Within r2SCAN on r2SCAN+rVV10 geometries, an unsupported (100) nanosheet comprising 6 cationic layers of m-ZrO₂ (P21/c) (in-plane cell optimized, areas taken as A_0 (as cut), no surface passivation) (remark: not checked against measurements) is found to have a surface formation energy (mean of both faces) of 1.73 J m⁻², a total energy relative to the bulk m-phase (P21/c) of 496.8 meV per cation and an absolute vacuum-level difference between the two surfaces of 0.00 eV.